the gas-phase reaction AsI3 + H2O → AsI2(OH) + HI was studied in ωB97M(2)//PBE0-D3(BJ) (remark: not checked against measurements; the barrier from the reactants' complex may be much higher), where its activation enthalpy at 298 K (one step, from separated reactants) equals 75.2 kJ/mol.

the gas-phase reaction Hf(NEtMe)(OMe)3 → Hf(NHMe)(OMe)3 + C2H4 was studied in ωB97M(2)//PBE0-D3(BJ) (remark: not checked against measurements), where its activation enthalpy at 298 K (one step) equals 280.6 kJ/mol.

the gas-phase reaction CH3C(O)OH + Si(O)(OSiH3)3 → CH2C(O)OH + Si(OH)(OSiH3)3 (second reactant: a molecular model of a non-bridging oxygen, which is an Si-O radical; surface modeled: silica) was studied in PW6B95-D3(BJ)//ωB97X-D3(BJ) (remark: not checked against measurements), where its activation enthalpy at 298 K (from separated reactants, doublet path) equals -22.9 kJ/mol.

Within ωB97M-V//ωB97X-D3(BJ), the gas-phase protolysis MoO2Cl2 + HN(CH3)2 → MoO2(N(CH3)2)Cl + HCl (remark: this method missed its lab check on activation energies) is found to have an activation enthalpy at 298 K (from separated reactants, singlet path) of 38.3 kJ/mol.

the gas-phase reaction B(iPr)Cl2 → BHCl2 + propene was studied in ωB97M-V//PBE0-D3(BJ) (remark: this method missed its lab check), where its activation enthalpy at 298 K (one step) equals 168.9 kJ/mol, its Gibbs energy of activation at 298 K and 1 bar (one step) equals 174 kJ/mol, its Gibbs energy of activation at 500 K and 1 bar (one step) equals 177 kJ/mol and its Gibbs energy of activation at 700 K and 1 bar (one step) equals 180 kJ/mol.

the gas-phase abstraction Ru(EtCp)(dmpd) + H → Ru(CH3C(CH2)CHC(CH2)CH2)(EtCp) + H2 (dmpd: 2,4-dimethylpentadienyl) was studied in r2SCAN-D4//ωB97X-D3(BJ) (remark: the same calculation in ωB97M-V missed its lab check on activation energies), where its activation enthalpy at 298 K (from separated reactants, doublet path) equals -5.6 kJ/mol.

the gas-phase oxidative addition Ru(C2H5)Cp(CO) + NH3 → RuH(C2H5)(NH2)Cp(CO) was studied in PW6B95-D3(BJ)//ωB97X-D3(BJ) (remark: the same calculation in ωB97M-V missed its lab check on activation energies), where its activation enthalpy at 298 K (from separated reactants, singlet path) equals 106.3 kJ/mol.

Within PW6B95-D3(BJ)//ωB97X-D3(BJ), the gas-phase reaction TiBr<sub>4</sub> + HCl → TiBr<sub>3</sub>Cl + HBr (remark: the same calculation in ωB97M-V missed its lab check on activation energies) is found to have an activation enthalpy at 298 K (from separated reactants, singlet path) of 51.4 kJ/mol.

the gas-phase protolysis CoCp2 + CH3OH → Co(CH3O)Cp + CpH was studied in r2SCAN-D4//ωB97X-D3(BJ) (remark: the same calculation in ωB97M-V missed its lab check on activation energies; the saddle lies below the separated products), where its activation enthalpy at 298 K (from separated reactants, quartet path) equals 89.9 kJ/mol.

the gas-phase reaction Hf(CH3O)3Cp + cyclo[NHSiH2NHSiH2] → Hf(cyclo[NSiH2NHSiH2])(CH3O)3 + CpH (second reactant: a molecular model of a silazane ring of two Si; surface modeled: silicon nitride) was studied in PW6B95-D3(BJ)//ωB97X-D3(BJ) (remark: not checked against measurements; a structure keeps a stray imaginary mode), where its activation enthalpy at 298 K (from separated reactants, singlet path) equals 99.8 kJ/mol.

Within CCSD(T)//PBE0-D3(BJ), the gas-phase reaction Al(C2H5)2(acac) → Al(CH3C(O)CHC(CH2)O)(C2H5) + C2H6 (acac: acetylacetonate) (remark: the same calculation in ωB97M-V missed its lab check on main-group barriers) is found to have an activation enthalpy at 298 K (one step) of 220.8 kJ/mol.

Within ωB97M(2)//PBE0-D3(BJ), the gas-phase reaction SiEtF3 → SiHF3 + C2H4 (remark: not checked against measurements) is found to have an activation enthalpy at 298 K (one step) of 364.3 kJ/mol.

the gas-phase reaction Mo(NEtMe)4 → MoH(NEtMe)3 + MeN=CHMe was studied in PBE0-D3(BJ) (remark: not checked against measurements; the saddle lies below the separated products; the products need a change of spin), where its activation enthalpy at 298 K (one step) equals 107.3 kJ/mol and its activation entropy at 298 K and 1 bar (one step) equals -12 J/(mol K).

Within PBE0-D3(BJ)//ωB97X-D3(BJ), the gas-phase reaction HfI4 + HOSiH2OSiH2OH → Hf(OSiH2OSiH2OH)I3 + HI (second reactant: a molecular model of a pair of neighbouring silanols; surface modeled: silica) (remark: not checked against measurements; a proton relay through the neighboring OH wasn't searched, and can be far lower; another of the model's groups binds in the highest saddle, which may lie too low) is found to have an activation enthalpy at 298 K (from separated reactants, singlet path) of -57.0 kJ/mol.

Within ωB97M-V//ωB97X-D3(BJ), the gas-phase oxidative addition Ir(MeCp) + H2O → IrH(MeCp)(OH) (remark: this method missed its lab check on activation energies; strong spin-orbit coupling is left out) is found to have an activation enthalpy at 298 K (from separated reactants, triplet path) of -29.5 kJ/mol.

the gas-phase reaction MoCl4(thf)2 + SiH4 → MoHCl3(thf)2 + SiH3Cl (thf: tetrahydrofuran) was studied in PBE0-D3(BJ) (remark: not checked against measurements; oxidative addition wasn't searched), where its activation enthalpy at 298 K (one step, from separated reactants) equals 77.5 kJ/mol and its activation entropy at 298 K and 1 bar (one step, from separated reactants) equals -145 J/(mol K).

Within PBE0-D3(BJ), the gas-phase reaction SbH2(NHMe) → SbH + MeNH2 (remark: not checked against measurements; the products need a change of spin) is found to have an activation enthalpy at 298 K (one step) of 170.4 kJ/mol and an activation entropy at 298 K and 1 bar (one step) of -1 J/(mol K).

Within PBE0-D3(BJ)//ωB97X-D3(BJ), the gas-phase silylation reaction GeH<sub>4</sub> + SiH<sub>4</sub> → GeH<sub>3</sub>SiH<sub>3</sub> + H<sub>2</sub> (remark: not checked against measurements) is found to have an activation enthalpy at 298 K (from separated reactants, singlet path) of 266.3 kJ/mol.

Within ωB97M-V//ωB97X-D3(BJ), the gas-phase silylation reaction CuI + SiH<sub>4</sub> → Cu(SiH<sub>3</sub>) + HI (remark: not checked against measurements; the saddle lies below the separated products) is found to have an activation enthalpy at 298 K (from separated reactants, singlet path) of 92.6 kJ/mol.

Within r2SCAN-D4//ωB97X-D3(BJ), the gas-phase reaction ScCl<sub>3</sub> + HCOOH → Sc(HCOO)Cl<sub>2</sub> + HCl (remark: the same calculation in ωB97M-V missed its lab check on activation energies; the saddle lies below the separated products) is found to have an activation enthalpy at 298 K (from separated reactants, singlet path) of -78.4 kJ/mol.

the gas-phase reaction Sn(OEt)4 + HF → SnF(OEt)3 + EtOH was studied in ωB97M-V//PBE0-D3(BJ) (remark: not checked against measurements; the saddle lies below the separated products; the reactants first form a complex; the barrier from the reactants' complex may be much higher), where its activation enthalpy at 298 K (one step, from separated reactants) equals -35.9 kJ/mol, its Gibbs energy of activation at 298 K and 1 bar (one step, from separated reactants) equals 9 kJ/mol, its Gibbs energy of activation at 500 K and 1 bar (one step, from separated reactants) equals 39 kJ/mol and its Gibbs energy of activation at 700 K and 1 bar (one step, from separated reactants) equals 69 kJ/mol.

the gas-phase reaction GaF3 + H2O → GaF2(OH) + HF was studied in ωB97M(2)//PBE0-D3(BJ) (remark: not checked against measurements; the saddle lies below the separated products; the reactants first form a complex; the barrier from the reactants' complex may be much higher), where its activation enthalpy at 298 K (one step, from separated reactants) equals -31.2 kJ/mol.

Within ωB97M(2)//ωB97M-V, the gas-phase reaction AlMe2(NEtMe) → AlMe2(NHMe) + C2H4 (remark: not checked against measurements) is found to have an activation enthalpy at 298 K (one step) of 297.1 kJ/mol.

Within PBE0-D3(BJ)//ωB97X-D3(BJ), the gas-phase abstraction Ru(PhEt)(chd) + CH3 → Ru(cyclo[C(CHCH3)CHCHCHCHCH])(chd) + CH4 (PhEt: ethylbenzene, chd: 1,3-cyclohexadiene) (remark: the same calculation in ωB97M-V missed its lab check on activation energies) is found to have an activation enthalpy at 298 K (from separated reactants, doublet path) of 24.4 kJ/mol.